When the (11-20) surface of 15R-ZnS (R3m) (5.7 Å film) is calculated with DFT-LDA (remark: doubtful: it includes the strain energy of another functional's geometry), the γ$_{surf}$ is 0.67 J m-2.

When a neutral H interstitial in YCoGa5 (P4/mmm) (28-atom cell) is calculated with GGA-PBE, the largest displacement of a host atom is 0.139 Å.

We ran SevenNet-l3i5+D3(BJ) (machine-learned potential) on neutral Se on the S site in Zr$_3$S$_2$Se$_4$ (#164) (relative to the pure elements, supercell of 36 atoms) and found that its formation enthalpy is 0.50 eV.

When the (11-20) surface of TiNbAlC (P-6m2) (4.6 Å film) is calculated with r²SCAN, the DOS within ~0.2 eV of E$_F$ is 0.587 states/eV per atom.

When the (11-20) face of Ti$_4$C$_3$N (#166) (t$_{film}$ = 4.5 Å) is calculated with MACE-MPA-0 (machine-learned potential), the γ$_{surf}$ is 3.41 J m-2.

In experiments on bulk HfO2 (phase not stated), the smallest direct gap is 5.9 eV. We ran PBE0@PBE on the (001) face of hafnium(IV) oxide (#61) (t$_{film}$ = 10.1 Å) and found that its calculated minimum direct band gap is 6.247 eV.

We ran PET-OMat-S+D3(BJ) (machine-learned potential) on a neutral C vacancy defect in LiCH$_3$S$_3$ (#33) (relative to the pure elements, supercell of 64 atoms) and found that its formation enthalpy is -0.39 eV.

When La$_3$YZr$_4$O$_{14}$ (#166) is calculated with GGA-PBE (remark: doubtful), the directional harmonic mean hole mass ⟨1/m$_h$*⟩⁻¹ is 0.831 m₀.

We ran GGA-PBEsol on NbBiCl (#156) and found that its calculated bandgap is 0.00 eV.

We ran GGA-PBEsol on a (11-20) film of NiAs (about 7 Å thick) and found that its lattice constant a is 4.951 Å, its unit cell dimension b is 6.236 Å, its average nearest-neighbor distance ⟨d$_{NN}$⟩ is 2.327 Å and its vertical height h between the lowest and highest atoms is 5.506 Å.

We ran r²SCAN on the (100) face of SiGe (#45) (d$_{slab}$ = 6.8 Å, hydrogen termination) and found that its surface formation energy with respect to the bulk and H$_2$ molecules is 0.124 J m-2.

When the (11-20) face of LiYS$_2$ (#166) (t$_{film}$ = 3.9 Å) is calculated with GGA-PBEsol, the EA is 2.65 eV.